DFT results

r2SCAN run on Sc4Si3 (I-43d), germanium substituting for silicon, 1 out of 12 finished: substitutional energy = -0.36 eV
r2SCAN run on MoPt3 (110) (Pmmm), film thickness 9.0 Å finished: workfunction = 5.36 eV
r2SCAN run on TaNi2Al3 (P4/mmm), (110) surface, 6.1 Å film finished: average distance from each atom to its closest neighbor = 2.494 Å, height difference between the highest and lowest nuclei in the film = 4.294 Å, minimum atomic pair distance r_min = 2.383 Å
DSH run on Y2ScIn3Se6 (C2/m), cadmium substituting for indium (site 2 of 2), 1 out of 12 finished: computed largest energy gap near the Fermi level = 0.521 eV, maximum site-projected spin moment = 0.413 μB
HSE06 run on Ba3WO6 (010) (C2/m), film thickness 6.1 Å finished: computed band gap = 3.57 eV
vdW-DF-C09 run on LaIrAuGa2 (100) (P4/nmm), film thickness 6.4 Å (remark: doubtful: it includes the strain energy of another functional's geometry) finished: γ_surf = 1.50 J m-2
optB88-vdW+U run on BeCd3O4 (Pmn2_1), copper substituting for cadmium (site 2 of 2), 1 out of 12 finished: total magnetic moment per cell = 1 μB, maximum site-projected spin moment = 0.667 μB
HSE06 run on LiBa2AgP2 (P-6m2), cadmium substituting for lithium, 1 out of 4 finished: computed largest energy gap near the Fermi level = 0.667 eV, computed highest occupied to lowest unoccupied eigenvalue gap = 0.000 eV
PBEsol run on MgCu2Zn4 (I4/mmm), neutral zinc monovacancy, calculated in a cell of 28 atoms finished: electronic density of states near the Fermi level (within about 0.4 eV) = 0.293 states/eV per atom
HSE06 run on Cd2Hg4ZnTe7 (Cm), Sb substituting for Te (site 4 of 7), 1 in 21 finished: substitutional energy = 1.93 eV
HSE06 run on La6GeP2Te3 (P-1), neutral tellurium monovacancy (site 1 of 2), calculated in a cell of 36 atoms finished: electronic density of states near the Fermi level (within about 0.4 eV) = 0.385 states/eV per atom
r²SCAN+D3(BJ)-ATM run on Sr3Nb2O7 (I4/mmm), tantalum substituting for niobium, 1 out of 4 finished: substitutional energy = -0.28 eV